First-principles data

* single Ru adatom on the Ta(110) surface alloy with 25 at.% Au in the outermost layer: r²SCAN+rVV10 (remark: the added element's arrangement is assumed) d_min(adatom–Ta) at the lowest-energy adsorption site 2.37 Å, adatom z coordinate at its ground-state site, with the clean surface's topmost atom at z = 0 1.43 Å, Bader charge q in the most favorable site -0.79 e, unsigned Hirshfeld spin moment of the adatom in its ground-state adsorption site 0.25 μB